Calculated properties

With transition-state theory on optB88-vdW//r2SCAN+rVV10, we obtain for the reaction [C4H9S]* + Hf(NMe2)4 → NMe2* + [C4H9S]Hf(NMe2)3 (Hf(NMe2)4 = tetrakis(dimethylamido)hafnium) at a full inhibitor layer of butanethiol (bound by BuSH + OH* → C4H9S* + H2O; 3.3 per nm²), less one molecule per cell, on amorphous HfO2 with 6.7 OH per nm² (1.19 nm² cell, gas at 10 Pa) (remark: not checked against measurements; from a constrained structure, not a true saddle; one patch of a glass that a learned potential made; the products lie above the transition state; the top may be a constrained point on the way into the layer; with estimated vibrations) a log10 of the rate constant of the reaction from the adsorbed state in s⁻¹ (250 °C) of 9.6. Calculations on tetragonal Ti2Ag in I4/mmm (r2SCAN lattice parameters and atomic positions) with LAK yield a product ρλ of resistivity and mean free path (constant mean free path, along a) of 18.2 ×10⁻¹⁶ Ω m², a product ρλ of resistivity and mean free path (constant mean free path, along c) of 11.1 ×10⁻¹⁶ Ω m² and a product ρλ of resistivity and mean free path (constant mean free path, from the conductivity's mean over directions) of 15.0 ×10⁻¹⁶ Ω m². Calculations on the gas-phase reaction V(nPr)4 → V(nPr)3 + nPr with PBE0-D3(BJ) yield a bond dissociation enthalpy at 298 K of 183.6 kJ/mol and a reaction entropy at 298 K and 1 bar of 185 J/(mol K). Calculations on an O atom (bonded to 3 In and 1 Zn; 3.56 Å from the defect) at interstitial H (charge -1; as a hydroxyl; nearest metals In at 2.6 Å, In at 2.6 Å, Ga at 2.7 Å, Zn at 2.8 Å and In at 3.1 Å) in amorphous In-Ga-Zn oxide (In:Ga:Zn = 3:1:2) with r2SCAN (remark: not checked against measurements; a learned potential made the glass; it may ionize in a larger cell; metals trap two of the electrons, and in HSE06 such forms are almost never as stable as charge +1; without the cell's charged background, about 0.2 eV higher per unit of positive charge; with the core hole its sign may differ) yield an initial-state O 1s binding-energy shift (relative to its element's mean in the defect-free film) of 0.30 eV and an initial-state O 1s binding-energy shift (relative to the same atom without the defect) of 0.01 eV. With r2SCAN + Boltzmann transport, we obtain for L10 TiAl(111) roughened by a half-monolayer strip of its own atoms between two straight steps (steps about 14.8 Å apart, 83 Å² surface cell) (remark: this method missed its lab check on pure metals; a lower electronic state was found but not used) a diffuseness 1 - p of electron scattering (share of drift momentum lost, 0 if specular) of 0.887, an added resistivity times thickness per surface of a thick film (averaged over current directions) of 16.18 μΩ cm nm, an added resistivity times thickness per surface of a thick film (current along [1-10], parallel to the steps) of 10.48 μΩ cm nm and an added resistivity times thickness per surface of a thick film (current along [11-2], across the steps) of 21.80 μΩ cm nm. With r2SCAN with HSE06 band edges, we obtain for a hydrogen-on-fluorine substitution (H_F) in cubic calcium difluoride (remark: a further charge may be stable) a highest stable charge of 2 e. Calculations on the reaction SiFI* → SiF* + I* on Si-terminated PtSi(011) (axes b < a < c) with harmonic transition-state theory on r2SCAN+rVV10//rev-vdW-DF2 (remark: the same calculation in rev-vdW-DF2 missed its lab check on barriers) yield a log10 of the forward rate constant in s⁻¹ (200 °C) of 11.9, a log10 of the forward rate constant in s⁻¹ (300 °C) of 12.0, a log10 of the forward rate constant in s⁻¹ (400 °C) of 12.1 and a log10 of the backward rate constant in s⁻¹ (300 °C, per site at unit coverages) of 7.1. Calculations on an O vacancy with 2 N in place of 2 O beside it near the interface of amorphous HfO2 on amorphous InGaZn4O7 (depth in a-HfO2 = 0.2 Å, relative to interface 1) with HSE06 (remark: one site in one model; the defect moves or rebonds away from this site; this method missed its lab check) yield an isotropic N-14 hyperfine coupling of the atom with the most spin (charge state +1) of 29.3 MHz. With r2SCAN, we obtain for polar orthorhombic (Pca21) Hf0.5Zr0.5O2 with Ce on 6.25% of the cation sites ((001) film at -2% biaxial strain, one quasi-random Hf15Zr15Ce2O64 cell, uniform polarization reversal with the polar and spacer layers swapping roles) (remark: the same calculation in r2SCAN+rVV10 missed its lab check; real films switch at far lower fields) an intrinsic coercive field from the path's steepest slope (forward) of 13.0 MV/cm and an intrinsic coercive field from the path's steepest slope (backward) of 12.9 MV/cm. With CCSD(T)//ωB97X-D3(BJ), we obtain for the gas-phase dissociation AlO(OH) → AlO + OH (remark: not checked against measurements) a bond dissociation energy at 0 K of 4.86 eV. Calculations on the reaction O-SiMe3* + ZnEt2 → O-ZnEt* + SiMe3Et (inhibitor's displacement; following O-H* + SiMe3(NMe2) → O-SiMe3* + HNMe2; the grafted Si is bonded to one O of the surface) on α-Al2O3(0001), hydroxylated, 15.3 bridging OH groups/nm² (1.37 nm² simulation cell) with RPBE//r2SCAN+rVV10 (remark: not checked against measurements; a lower path may exist) yield an activation barrier (from the adsorbed state) of 3.52 eV, a transition-state energy (relative to the separated reactants) of 4.13 eV, a reverse barrier (from the adsorbed products) of 4.12 eV and an overall barrier (largest rise from any state to a later one, desorption included) of 4.13 eV. With ωB97M-V//ωB97X-D3(BJ), we obtain for the gas-phase dissociation VO(OiPr)2⁺ → V(OiPr)2 + O⁺ (remark: not checked against measurements) a dissociation energy at 0 K of 11.61 eV. With r2SCAN-D4//ωB97X-D3(BJ), we obtain for the gas-phase dissociative electron attachment e⁻ + SnCp(OH) → SnCp + OH⁻ (remark: not checked against measurements) a thermochemical threshold energy at 0 K of 2.36 eV. Calculations on the reaction N-H* + Hf(NMe2)4 → N-Hf(NMe2)3* + HNMe2 (Hf(NMe2)4 = tetrakis(dimethylamido)hafnium) at a full inhibitor layer of acetylacetone (enol) (bound by Hacac + NH2* → C5H7O2* + NH3; 3.4 per nm²), less one molecule per cell, on amorphous Si3N4 with 4.3×10¹⁴ cm⁻² NH2 and 4.3×10¹⁴ cm⁻² NH (surface cell area 1.16 nm², p = 10 Pa) with transition-state theory on r2SCAN+rVV10 (remark: not checked against measurements; its edge-sharing tetrahedra may be unusually reactive; one patch of a glass that a learned potential made; the slab has a lower form; with estimated vibrations) yield a Arrhenius activation energy of the reaction from the adsorbed state (250 °C) of 2.21 eV, a log10 of the prefactor of the reaction from the adsorbed state in s⁻¹ (250 °C) of 13.1, a log10 of the rate constant of the reaction from the adsorbed state in s⁻¹ (250 °C) of -8.2, a log10 of the reverse rate constant in s⁻¹ (250 °C) of 9.4 and a log10 of the reaction probability per collision (250 °C) of -21.9. With LDA, we obtain for wurtzite GaN with B on 4.17% of the cation sites ((0001) film at +2% biaxial strain, one quasi-random Ga46B2N48 cell, lowest unconstrained path found for polarization reversal in 48 formula units) (remark: not checked against measurements) a switching barrier of 105.9 meV per formula unit. With r2SCAN+rVV10, we obtain for the ligand transfer F* + BCl3 → Cl* + BFCl2, which hands Cl to a top Al atom (originally bonded to 6 F; already with 2 Cl in place of as many F) on alpha-AlF3 (01-12), 6-fold coordinated site (in-plane supercell area: 1.92 nm2) (remark: this method missed its lab check on barriers; a higher saddle may lie on the way; the barrier may be largely the molecule's release from another site) an activation barrier (from the adsorbed state) of 2.83 eV, a transition-state energy (relative to the separated reactants) of 1.72 eV and a reverse barrier (from the adsorbed products) of 0.12 eV.